First-principles data

With HSE06 on r2SCAN geometries, we obtain for an In atom (bonded to 5 O; to 6 O without the defect; 2.10 Å from the defect) at an O vacancy holding one H (charge -1; as H on metal; the missing O was bonded to 3 In and 1 Zn; nearest metals In at 1.7 Å, In at 2.1 Å, In at 2.5 Å, In at 2.7 Å and Zn at 3.7 Å) in In-Ga-Zn oxide (amorphous, 3:1:2 metal atomic ratio) (remark: such values missed their lab check, which had only other elements; a learned potential made the glass; it may ionize in a larger cell; metals trap two of the electrons, and in HSE06 such forms are almost never as stable as charge +1; the sign means little, as η is near 1) a ¹¹⁵In quadrupole coupling C_Q (eQV_zz/h) of 214 MHz.